Simulation summary

crystal	space group	functional	computed band gap [eV]
PdCuBiO	P4/nmm	HSE	0.00